Computed values

Within HSE06, the Cl_O–Ga_Al pair in alpha-aluminum oxide (defect charge +2, electron spin 1/2, point symmetry ~C1) is found to have a net spin on all the Al atoms of -0.02 electrons, a net spin on all the Cl atoms of 0.01 electrons, a net spin on all the Ga atoms of 0.00 electrons and a net spin on all the O atoms of 1.02 electrons. The Li_Al–H_i pair in aluminum nitride (net charge 0, electron spin 1/2, roughly Cs local symmetry) was studied in r²SCAN on HSE06 geometries, where its net spin on all the Al atoms equals 0.00 electrons, its net spin on all the H atoms equals 0.00 electrons, its net spin on all the Li atoms equals 0.03 electrons and its net spin on all the N atoms equals 0.97 electrons. Within PBEsol on HSE06 geometries, Al on Mg's site next to interstitial H in MgO (space group Fm-3m) (charge +1, spin 1/2, about Cs symmetry) (remark: this charge is never the stable one) is found to have a net spin on all the Al atoms of 0.01 electrons, a net spin on all the H atoms of 0.45 electrons, a net spin on all the Mg atoms of 0.04 electrons and a net spin on all the O atoms of 0.50 electrons. The Al_Zr–N_O pair in monoclinic zirconium dioxide (q = -1, S = 1/2, 3-fold coordinated O site with a mean Zr–O distance of 2.09 Å, approximate C1 symmetry) was studied in HSE06 (remark: this charge is never the stable one), where its net spin on all the Al atoms equals 0.00 electrons, its net spin on all the N atoms equals 0.88 electrons, its net spin on all the O atoms equals 0.12 electrons and its net spin on all the Zr atoms equals -0.01 electrons. Within r²SCAN on HSE06 geometries, the Al_Si–F_O pair in zirconium orthosilicate (space group #141) (net charge -1, electron spin 1/2, roughly Cs local symmetry) is found to have a net spin on all the Al atoms of 0.00 electrons, a net spin on all the F atoms of 0.03 electrons, a net spin on all the O atoms of 0.17 electrons, a net spin on all the Si atoms of 0.02 electrons and a net spin on all the Zr atoms of 0.78 electrons. Within PBEsol on HSE06 geometries, Al on Si's site next to B on Si's site in beta-Si3N4 (space group P63/m) (charge -1, spin 1/2, about Cs symmetry) is found to have a net spin on all the Al atoms of 0.00 electrons, a net spin on all the B atoms of -0.01 electrons, a net spin on all the N atoms of 0.99 electrons and a net spin on all the Si atoms of 0.02 electrons. Within PBEsol on HSE06 geometries, the Al_La–Sr_La pair in hexagonal lanthana (defect charge 0, electron spin 1/2, point symmetry ~C1) (remark: a lower, rearranged state exists) is found to have a net spin on all the Al atoms of 0.00 electrons, a net spin on all the La atoms of -0.01 electrons, a net spin on all the O atoms of 1.01 electrons and a net spin on all the Sr atoms of 0.00 electrons. Within PBEsol on HSE06 geometries, the Al_Si–Si_Hf pair in hafnium orthosilicate (space group #141) (defect charge 0, electron spin 1/2, point symmetry ~C1) (remark: a lower, rearranged state exists) is found to have a net spin on all the Al atoms of 0.00 electrons, a net spin on all the Hf atoms of 0.00 electrons, a net spin on all the O atoms of 1.00 electrons and a net spin on all the Si atoms of -0.01 electrons. The Al_Zr–W_Hf pair in ordered Hf0.5Zr0.5O2 (space group #7) (polar orthorhombic phase, Hf and Zr on alternating (001) planes, -3 charge state, spin S = 1, ≈C1 symmetry) was studied in r²SCAN on HSE06 geometries, where its net spin on all the Al atoms equals 0.01 electrons, its net spin on all the Hf atoms equals 0.05 electrons, its net spin on all the O atoms equals 0.43 electrons, its net spin on all the W atoms equals 1.52 electrons and its net spin on all the Zr atoms equals -0.02 electrons. Within PBEsol on HSE06 geometries, the Al_Hf–Si_Hf pair in hafnia (space group #29) (defect charge 0, electron spin 1/2, point symmetry ~C1) (remark: a lower, rearranged state exists; the electron may be partly the host's own) is found to have a net spin on all the Al atoms of -0.01 electrons, a net spin on all the Hf atoms of -0.01 electrons, a net spin on all the O atoms of 1.02 electrons and a net spin on all the Si atoms of 0.00 electrons. Within PBEsol on HSE06 geometries, the Al_Si–Au_Si pair in silicon (defect charge 0, total spin 1, approximate point group C3v) (remark: the ground state is unsure) is found to have a net spin on all the Al atoms of 0.04 electrons, a net spin on all the Au atoms of 0.25 electrons and a net spin on all the Si atoms of 1.71 electrons. Within r²SCAN on HSE06 geometries, the Al_B–C_B pair in hexagonal boron nitride (q = 0, S = 1/2, approximately C1 symmetry, experimental lattice) is found to have a net spin on all the Al atoms of 0.02 electrons, a net spin on all the B atoms of 0.31 electrons, a net spin on all the C atoms of 0.54 electrons and a net spin on all the N atoms of 0.13 electrons. The Al_Si–O_C pair in 4H-silicon carbide (4H host, C-sublattice h site and Si-sublattice k site, 0 charge state, spin-1/2, near-C1 symmetry) was studied in r²SCAN on HSE06 geometries, where its net spin on all the Al atoms equals 0.02 electrons, its net spin on all the C atoms equals 0.19 electrons, its net spin on all the O atoms equals 0.10 electrons and its net spin on all the Si atoms equals 0.69 electrons. Within PBEsol on HSE06 geometries, the Al_Ge–V_O pair in α-quartz germania (defect charge 0, electron spin 1/2, point symmetry ~C1) is found to have a net spin on all the Al atoms of 0.00 electrons, a net spin on all the Ge atoms of 0.59 electrons and a net spin on all the O atoms of 0.40 electrons. The Al_C–Al_C pair in cubic diamond (carbon) (net charge +1, electron spin 1/2, roughly Cs local symmetry) was studied in r²SCAN on HSE06 geometries, where its net spin on all the Al atoms equals 0.05 electrons and its net spin on all the C atoms equals 0.95 electrons.